Computed values

## HfZrO$_{4}$ (HZO) (Pc), N$_\text{O}$-Va$_\text{O}$ pair, polar orthorhombic phase, Hf and Zr in alternate (001) planes, charge +3, on the O site with 2 Hf at 2.04 to 2.14 Å and 1 Zr at 2.17 Å and the O site with 2 Zr at 2.03 to 2.16 Å and 1 Hf at 2.13 Å, atom: Hf with 5 O at 2.05 to 2.10 Å and 1 N at 2.17 Å, 2.2 Å from the defect
HSE06 ΔSCF on r²SCAN geometries results
remark: such values missed their lab check, which had only other elements; the frozen core may make Hf's shifts 10 to 20% too large
binding-energy shift of the Hf 4f photoemission peak from its position in the defect-free material: 0.31 eV

## Si(111), with one H on each top Si atom, etch step (*Si)Si(OH)3 + H2O(g) + NH3(g) → *SiH + NH3(g) + Si(OH)4(g) (H2O breaking the last Si-Si back bond, with NH3 as the proton's relay; once the site has reacted with 2 H2O), 1.15 nm² cell
RPBE//r²SCAN+rVV10 results
remark: r2SCAN+rVV10 missed its lab check on barriers; a higher saddle may lie on the way; may include the relief of strain in an etched pit
backward activation energy E$_{a}$,b (adsorbed products as reference): 2.23 eV